First-principles data

When SrLaZn2Si2 (11-20) in P-3m1, #164 (slab thickness = 6.3 Å) is calculated with TASK, the density of electronic states g(E) within roughly 0.2 eV on either side of the Fermi level is 0.293 states/eV per atom.